[r²SCAN+rVV10] trifluoroacetylacetone (enol) adsorbed on β-Si3N4(0001) with 6.0 NH2 and 6.0 NH per nm², 0.67 intact molecules per nm² (remark: not checked against measurements; at best metastable, as a reacted form is lower in r2SCAN+rVV10): adsorption energy, negative when adsorption is favourable = -0.58 eV
[RPBE//rev-vdW-DF2] CH3Cl on the mixed aluminum/iridium-terminated IrAl (110) surface (remark: the same calculation in rev-vdW-DF2 missed its lab check): surface binding energy of the adsorbate, Eb (negative if bound) = 0.16 eV, E_form (ref. CH4(g), HCl(g), H2(g)) = 1.10 eV
[RPA+rSE@PBEsol//r²SCAN+rVV10] AlMe3 adsorbed on hydroxylated wurtzite ZnO(0001), with 5.6 bridging OH per nm², 0.92 intact molecules per nm² (remark: not checked against measurements; partly dissociated, with a bond stretched by over 18%; the slab has an unscreened polarization field; counts from the monomer, though the vapour can be largely dimers; at best metastable, as a reacted form is lower in r2SCAN+rVV10; a bond of the surface opens): adsorption energy, negative when adsorption is favourable = -1.95 eV
[RPBE-D3//r²SCAN+rVV10] AlMe3 adsorbed on Ge(100)-(2×1), with one SH and one H on each dimer, and every SH on the same side of the row, 0.78 intact molecules per nm² (remark: not checked against measurements; counts from the monomer, though the vapour can be largely dimers; at best metastable, as a reacted form is lower in r2SCAN+rVV10): adsorption energy, negative when adsorption is favourable = -0.72 eV